gas-phase reaction InMe2(NHEt) → InMe2(NH2) + C2H4 / PBE0-D3(BJ) (remark: not checked against measurements) / activation enthalpy at 298 K (one step): 252.4 kJ/mol / activation entropy at 298 K and 1 bar (one step): -1 J/(mol K)
intermediate in the aqueous cleavage of the In-N bond of In(OH)F(H2O)-NHIn(OH)2(H2O) (a cluster model of InN) by HF with H3O⁺, 3 further explicit waters, etchant at 1 mol/L, its parts already together, a path on which the metal first binds the new group; at this point: with the bond whole and a new group other than water on the metal / B3LYP-D4/C-PCM / In-N distance (bond to the leaving group): 2.191 Å
the gas-phase dissociation PtO2 → PtO + O / PBE0-D3(BJ)//ωB97X-D3(BJ) (remark: not checked against measurements) / bond dissociation energy at 0 K: 4.47 eV
CoAl [Pm-3m], free-standing 0.66 nm diameter [110] nanowire, 12 atoms per repeat, as Al6Co6 / RPBE on rescaled PBEsol geometries / density of states at the Fermi level: 0.652 states/(eV atom)
amorphous In-Ga oxide (In:Ga = 1:5), O atom (of a hydroxyl; neighbours Ga at 1.98 Å (which has 5 O), In at 2.29 Å (5 O), In at 2.57 Å (4 O); H at 0.976 Å; 0.98 Å from the defect) at interstitial H (charge -1; as a hydroxyl; nearest metals Ga at 2.6 Å, Ga at 2.6 Å, In at 2.8 Å, Ga at 3.1 Å and Ga at 3.1 Å) / DFT (r2SCAN) (remark: such values missed their lab check; a learned potential made the glass; metals trap two of the electrons, and in HSE06 such forms are almost never as stable as charge +1) / quadrupole coupling C_Q of ¹⁷O: -5.71 MHz / field-gradient asymmetry η: 0.66
MgO, point defect Hᵢ, charge 0, spin 1/2, about Td symmetry, nucleus: H with 4 Mg at 1.86 to 1.87 Å and 4 O at 1.92 to 1.93 Å, part of the defect and with the most spin / PBEsol on HSE06 geometries (remark: this charge is never the stable one) / isotropic ¹H hyperfine coupling a: 1046 MHz / axial ¹H hyperfine coupling b (A∥ = a + 2b): 0.00 MHz / net spin on the atom (in its Voronoi cell): 0.456 electrons
reaction Mo(N(CH3)2)* + O* → Mo(CH3NCH2)* + OH* on Mo(110) / rev-vdW-DF2 (remark: this method missed its lab check) / activation barrier from the separately adsorbed reactants: 1.48 eV
Si–H bond-breaking reaction of Si(SiH₃)(SnH₃)(OH)–H, a cluster model for SiGeSn, with HF₂⁻(aq), explicit solvation by 3 extra waters, 1 molar etchant, direct channel, not via an adduct / PBE0-D3(BJ)/SMD//B3LYP-D4 (remark: this method missed its lab check; the change with temperature is unreliable; a lower path may exist) / log10 of the Eyring rate per bond in s⁻¹ (80 °C, 1 mol/L of etchant): -5.7
ordered Hf₀.₅Zr₀.₅O₂ [Pc, monoclinic], calcium hopping between interstitial positions, an ordered alloy, path: the lowest for long-range travel along one line, charge +2 / DFT (PBEsol) (remark: depends on the cell's size; a rival form or path lies close; not checked against measurements) / migration volume (positive if pressure raises the barrier): 2.9 Å³ / slope of the migration barrier with tensile biaxial strain in the (001) plane: -78 meV/% / slope of the migration barrier with tensile strain under uniaxial stress along [100]: -82 meV/%
atomic H adsorbed on Ir(111) precovered with 23.6 B per nm², 1.61 nm² cell / rev-vdW-DF2 (remark: this method missed its lab check on clean surfaces; the search may have missed a lower arrangement of the layer; the clean surface's cell may differ in width) / change in adsorption energy from the clean surface (positive if weaker): -0.26 eV
the gas-phase dissociation RhMeCl → RhCl + CH3 / B2GP-PLYP-D3(BJ)//ωB97X-D3(BJ) (remark: not checked against measurements) / bond dissociation energy at 0 K: 2.14 eV
polar orthorhombic (Pca21) ZrO2 with Ba on 6.25% of the cation sites and compensating vacancies on 3.12% of the O sites, (111) film at 0% biaxial strain, one quasi-random Zr30Ba2O62 cell / DFT (PBEsol) (remark: not checked against measurements) / lattice constant a: 5.300 Å / lattice constant b: 5.047 Å / lattice constant c: 5.129 Å
Si, nearest-neighbor Al_Si–B_Si pair, charge -1, spin 1/2, about C3v symmetry, nucleus: Si with 4 Si at 2.36 to 2.40 Å, 3.61 Å from the atom with the most spin, mean of 3 alike / PBEsol on HSE06 geometries (remark: probably depends on the cell's size; the isotropic part lacks core polarization) / isotropic ²⁹Si hyperfine coupling a: -15.1 MHz / axial ²⁹Si hyperfine coupling b (A∥ = a + 2b): -4.61 MHz
the (0001) surface of α (corundum, R-3c) Al2O3, with water at a chemical potential of -1.0 eV from a free molecule's energy at 0 K, lowest termination found / r2SCAN+rVV10 (remark: this method missed its lab check) / surface energy: 1.40 J/m²
monoclinic HfO2 [P21/c], P on Hf's site, charge +1, atom: O with 1 P at 1.56 Å and 2 Hf at 2.26 to 2.27 Å, 1.6 Å from the defect / PBEsol ΔSCF on r2SCAN geometries (remark: such values missed their lab check) / core-level O 1s binding-energy shift (relative to the same site in the perfect crystal): 2.10 eV / core-level O 1s binding-energy shift (relative to the mean over O's sites in the perfect crystal): 1.86 eV
amorphous 1:1:2 indium-gallium-zinc oxide, O atom (bonded to 1 In and 2 Ga; 2.88 Å from the defect) at an O vacancy (charge +2; the missing O was bonded to 2 Ga and 1 Zn; nearest metals Zn at 1.9 Å, Ga at 2.2 Å, Zn at 2.5 Å, Zn at 2.6 Å and Ga at 2.9 Å) / HSE06 on r2SCAN geometries (remark: such values missed their lab check; a learned potential made the glass; includes a lasting rearrangement of the glass) / quadrupole coupling C_Q of ¹⁷O: 5.03 MHz